{"formula": "orthorhombic hafnium dioxide (HfO₂)", "sg": "Pca2₁", "case": "(Mg_Hf–F_O) defect complex, charge 0, spin 1/2, on the O site with 3 Hf at a mean 2.10 Å, about C1 symmetry, nucleus: O with 1 Mg at 2.10 Å and 2 Hf at 2.24 to 2.27 Å, with the most spin", "xc": "DD-PBE0 on HSE06 geometries", "remark": "this charge is never the stable one; the electron may be partly the host's own", "isotropic ¹⁷O hyperfine coupling a [MHz]": -44.0, "axial ¹⁷O hyperfine coupling b (A∥ = a + 2b) [MHz]": -124, "quadrupole coupling eQVzz/h of ¹⁷O [MHz]": -14.1, "net spin on the atom (in its Voronoi cell) [electrons]": 0.828}
{"formula": "amorphous ternary oxide containing indium and zinc in a mole ratio of 1 to 2", "case": "O atom (bonded to 1 In and 2 Zn; 3.75 Å from the defect) at interstitial H (charge +1; as a hydroxyl; nearest metals In at 2.5 Å, In at 2.5 Å, In at 2.6 Å, In at 2.7 Å and In at 3.5 Å)", "xc": "r²SCAN", "remark": "not checked against measurements; a learned potential made the glass; includes a lasting rearrangement of the glass; without the cell's charged background, about 0.2 eV higher per unit of positive charge; with the core hole its sign may differ", "initial-state O 1s binding-energy shift (relative to its element's mean in the defect-free film) [eV]": 0.10, "initial-state O 1s binding-energy shift (relative to the same atom without the defect) [eV]": 0.11}
{"formula": "zinc-blende cadmium telluride", "case": "(Va_Te–As_Te) defect complex, charge +1, atom: Cd with 1 As at 2.54 Å and 2 Te at 2.81 Å, 2.5 Å from the defect", "xc": "r2SCAN ΔSCF", "remark": "such values missed their lab check, which had only other elements", "core-level Cd 3d binding-energy shift (relative to the perfect crystal) [eV]": 0.26, "initial-state part of the Cd 3d shift (relative to the perfect crystal) [eV]": 0.22, "final-state (screening) part of the Cd 3d shift (relative to the perfect crystal) [eV]": 0.04}
{"formula": "chlorinated α-Al₂O₃(0001) with 5.1 terminal Cl and 5.1 bridging OH per nm²", "case": "reaction O-H* + AlCl3 → O-AlCl2* + HCl (first ligand exchange), simulation cell of area 1.37 nm²", "xc": "transition-state theory on HSE06-D3(BJ)//r2SCAN+rVV10", "remark": "r2SCAN+rVV10 missed its lab check on barriers; a higher saddle may lie on the way", "log10 of the rate constant of crossing the barrier in s⁻¹ (from the adsorbed state, 300 °C)": -2.9, "log10 of the rate constant of crossing the barrier in s⁻¹ (from the adsorbed state, 400 °C)": -0.8}
{"formula": "Zn₂SnO₄ (P₄₁₂₂) with 25% Ce substitution for Sn (3.1×10²¹ cm⁻³)", "case": "neutral dopants in a periodic supercell, undoped r2SCAN lattice parameters, without SOC", "xc": "LAK on r2SCAN geometries", "remark": "not checked against measurements", "shift of the valence band edge on doping (aligned at the host's cores) [eV]": 0.000, "spectral weight kept by the valence band edge [%]": 94, "share of the valence band edge on Ce [%]": 0.9, "shift of the conduction band edge on doping (aligned at the host's cores) [eV]": 0.330, "spectral weight kept by the conduction band edge [%]": 68, "share of the conduction band edge on Ce [%]": 15}
{"formula": "hexagonal Ti₂AlC", "sg": "P6₃/mmc", "case": "vacancy-mediated tin diffusion, substitutional on the Al site, paired with V_Al", "xc": "RPBE on r2SCAN geometries", "remark": "the same calculation in r2SCAN missed its lab check", "activation energy of diffusion at a fixed vacancy concentration [eV]": 0.68}
{"formula": "interstitial N₂ in a-InGaZnO with In:Ga:Zn = 5:1:6", "case": "located by a void, where at net charge 0 it sits as N₂ in molecular form, one N free of metal bonds and the other forming a 2.44 Å Zn–N bond, electron chemical potential at the CBM, referred to gaseous N₂", "xc": "DD-PBE0", "remark": "a learned potential made the glass; not checked against measurements; without dispersion; one site in one model; includes a lasting rearrangement of the glass", "formation energy (charge 0) [eV]": 1.44}
{"formula": "amorphous SiO2 with 4.1 OH per nm²", "case": "reaction O-H* + O-SiHMe(OEt)* → (O)2SiHMe* + EtOH (later ligand exchange; following O-H* + SiHMe(OEt)2 → O-SiHMe(OEt)* + EtOH; the grafted Si is bonded to one O of the surface), 1.45 nm² cell", "xc": "r2SCAN+rVV10", "remark": "one patch of a glass that a learned potential made; the reference surface relaxed to a lower form", "highest occupied level of the slab (after the step, with any gaseous product gone, relative to vacuum) [eV]": -8.15, "lowest unoccupied level of the slab (after the step, with any gaseous product gone, relative to vacuum) [eV]": -1.78, "change in the cell's outward dipole (after the step, with any gaseous product gone, from the surface before the step) [e Å]": -0.19}
{"formula": "initially bare 4H-SiC(11-20), after adsorbing 7.5 HBr per nm²", "case": "removal of one surface atom as CBr4(g), 1.07 nm² cell", "xc": "RPBE//r2SCAN+rVV10", "remark": "not checked against measurements; an upper bound", "removal energy (at the easiest site found, with any ligands taken from the surface) [eV]": 7.80}
{"formula": "amorphous ternary oxide containing indium and gallium in a mole ratio of 2 to 1", "case": "O atom (bonded to 3 In; 3.52 Å from the defect) at interstitial H (charge -1; as H on metal; nearest metals In at 1.9 Å, In at 1.9 Å, Ga at 2.3 Å, In at 3.2 Å and Ga at 3.3 Å)", "xc": "LAK on r2SCAN geometries", "remark": "such values missed their lab check; a learned potential made the glass; usually not the lowest form at this charge", "quadrupole coupling C_Q of ¹⁷O [MHz]": 4.86}
{"formula": "stibnite Sb2S3", "sg": "Pnma", "case": "Mo on Sb's site, on the 4c site with 5 S neighbours at a mean 2.70 Å", "xc": "r2SCAN+rVV10", "distance from the Mo atom to its nearest neighbour, S (charge 0) [Å]": 2.43, "displacement of the Mo atom from the lattice site (charge 0) [Å]": 0.30, "distance from the Mo atom to its nearest neighbour, S (charge -2) [Å]": 2.44, "displacement of the Mo atom from the lattice site (charge -2) [Å]": 0.29}
{"formula": "non-crystalline Al₂SiO₅", "case": "reaction Al-O + HBr → Al-Br + H-O of one molecule with one Al-O bond, a single bond of length 2.09 Å selected for low TS energy, target Al bound to 5 O, departing O bound to 1 Si plus 2 Al at 92° and 132° from the bond", "xc": "rev-vdW-DF2 on r2SCAN+rVV10 geometries", "remark": "the same calculation in r2SCAN+rVV10 missed its lab check on reaction energies; a learned potential made the glass; the search is unsure in glasses with a metal", "reaction energy (from the free gas and the empty glass, negative if favourable) [eV]": -0.10}
{"formula": "(CH₃)₂NNH₂* dissociation to CH₃N(CH₂)NH₂* + H* on C₂H₅/Ru(0001) with 4.9 C₂H₅ species/nm²", "case": "A = 1.02 nm²", "xc": "harmonic transition-state theory on rev-vdW-DF2", "remark": "this method missed its lab check on clean surfaces' barriers; the layer has a lower arrangement that the search missed; the search may have missed a lower arrangement of the layer; may be too fast, as any rise to the separated fragments isn't counted", "log10 of the forward rate constant in s⁻¹ (200 °C)": 5.0, "log10 of the forward rate constant in s⁻¹ (300 °C)": 6.2, "log10 of the forward rate constant in s⁻¹ (400 °C)": 7.1}
{"formula": "Pca2_1 Hf₀.₅Zr₀.₅O₂ (001) slab in vacuum (6 cation layers)", "case": "HCl coverage of 1 per 26 Å² on each side, polar axis along [001], Hf and Zr on alternating planes, faces identified by the as-cut polarization", "xc": "PBEsol on r2SCAN+rVV10 geometries", "remark": "not checked against measurements; the film left that phase as it relaxed, and what it became depends on the search; sensitive to the arrangement of H", "vacuum level at the polarization's positive face minus that at its negative face [eV]": 0.40}
{"formula": "hexagonal molybdenum ditelluride", "case": "Ni_Mo, μi = μi(pure element) for every species", "xc": "r2SCAN+rVV10 with HSE06 band edges", "remark": "not checked against measurements", "formation energy with Fermi level in mid gap [eV]": 2.04, "most stable charge with Fermi level in mid gap [e]": 0.00}
{"formula": "β-Si₃N₄(0001) surface terminated with 6.0 NH₂ and 6.0 NH per nm²", "case": "band of the antisymmetric Si-N stretch of NH2 bonded to two Si (one mode per cell) at the reacting site before the step N-MoF5* + N2H4 → N-MoF4(NHNH2)* + HF (earlier: MoF6 binds at N-H and loses F as HF; one surface proton had also moved), simulation cell of 1.5 nm²", "xc": "PBEsol", "remark": "not checked against measurements; less sure, as it couples to atoms that were held; rough, from few k-points", "infrared intensity (per cell, summed over both in-plane directions) [km/mol]": 200}